Computed values

We ran r2SCAN molecular dynamics on the recoil ejection of SiF from the surface of Si0.5Ge0.5(100)-(2×1), with one H on each dimer atom, then modified (H replaced by F: 0.8 per nm²) (kick along the outward normal to the group SiF as a whole, which has 2 Si-Si and 1 Si-Ge bonds to the surface and whose Si lies 1.57 Å below the highest atom, 1.22 nm² cell at 0 K, one trajectory after a recoil of 8.598 eV) and found that its largest slab-atom displacement at the moment the ejected SiF comes clear is 1.08 Å. We ran r2SCAN molecular dynamics on the recoil ejection of H2O from the surface of hydroxylated monoclinic HfO2(-111), with 2.3 terminal OH, 2.3 bridging OH and 2.3 H2O per nm² (T = 0 K, supercell area 1.31 nm², one trajectory following a 1.59 eV outward normal recoil of the whole H<sub>2</sub>O species, with its O atom 0.25 Å deeper than the topmost atom and 1 O–Hf bond to the surface) (remark: may be off, as the trajectory didn't conserve energy well) and found that its largest slab-atom displacement at the moment the ejected H<sub>2</sub>O comes clear is 0.57 Å.